First-principles data

Q: What does rSCAN give for CaLa2GeO6 in R-3, No. 148 (remark: doubtful: it includes the strain energy of another functional's geometry)?
A: The formation energy is -3.17 eV/atom.

Q: What does hybrid DFT (HSE06) give for the Mg-Cu-Ga compound Mg3Cu4Ga in I4/mmm, No. 139?
A: The formation energy is -0.14 eV/atom.

Q: What does PET-OMat-S (machine-learned potential) give for tantalum vanadium chromium nitride (TaV2CrN4) in R3m, No. 160?
A: The formation energy is -0.86 eV/atom.

Task: estimate the DFT (r2SCAN) result for TaMoSi2C4 in P3m1, No. 156 (ordered, space group P3m1, 20% unlike pairs).
Answer: lattice constant a 3.149 Å, lattice constant c 11.04 Å, density 6.679 g/cm³ and mean distance to the nearest neighbour 1.952 Å

Task: estimate the HSE06+D3 result for C10H10Br6IN2P in C2/m (at 3 GPa).
Answer: longest distance from Br to its first shell of neighbours 2.350 Å and change in volume -16.66 %

Task: estimate the TM result for CS14 in R-3m, No. 166.
Answer: calculated band gap 2.64 eV

Task: estimate the hybrid DFT (HSE06) result for cobalt palladium selenide (Co2PdSe4) in P1, No. 1 (P1 atomic arrangement) (remark: doubtful: it includes the strain energy of another functional's geometry).
Answer: energy relative to the C2/m order 36.66 meV/atom

Task: estimate the hybrid DFT (HSE06) result for CaIrPb2 in Cmcm (+2% biaxial strain in the (001) plane).
Answer: calculated band gap 0.00 eV

Task: estimate the DFT-PBEsol result for the Nb-Ni compound NbNi8 in I4/mmm, No. 139 (under biaxial strain of -0.75% in the (100) plane).
Answer: calculated band gap 0.00 eV

Task: estimate the r2SCAN+D3(BJ) result for C2Cl16Si6 in P-1 (at 3 GPa).
Answer: calculated band gap 4.87 eV

Q: What does DFT (r2SCAN) give for Li2BaGeS3Se in Cm, No. 8?
A: The volume is 23.3 Å³/atom.

Task: estimate the N12 result for KHF2 in C2/m (on the lattice of TlHF2).
Answer: shear modulus (Hill average) 6.71 GPa, Young's modulus (Hill average) 16.29 GPa, Poisson's ratio (Hill average) 0.213, longitudinal speed of sound in a polycrystal 3.336 km/s and transverse speed of sound in a polycrystal 2.014 km/s

Task: estimate the PET-OMat-S (machine-learned potential) result for Ta3BC3 in Imm2.
Answer: formation energy -0.13 eV/atom

Q: What does DFT (LDA) give for the Mn-Sn compound Mn7Sn in Fm-3m, No. 225?
A: The density of states within about 0.2 eV of the Fermi level is 1.590 states/eV per atom, the spin polarisation near the Fermi level is -17.74 % and the largest spin moment on one atom is 3.381 μB.

Q: What does optB86b-vdW give for AlB2 in P6/mmm (+3% uniaxial strain along [11-20], other dimensions held)?
A: The density of states within about 0.2 eV of the Fermi level is 0.125 states/eV per atom, the energy relative to the unstrained cell is 12.66 meV/atom and the uniaxial stress, positive in tension is 15.76 GPa.

Q: What does optB88-vdW give for LiCdCl3 in C2/m?
A: The mean electron effective mass is 0.47 m_e.